Calculated properties

WC predicts that LaCsSe2 (P-3m1, trigonal) has a mean electron mass of 0.64 m_e.
DFT (r2SCAN) gives NiLa2N2 (I4/mmm, tetragonal) (remark: without LO-TO splitting) a top optical phonon of 552 cm-1.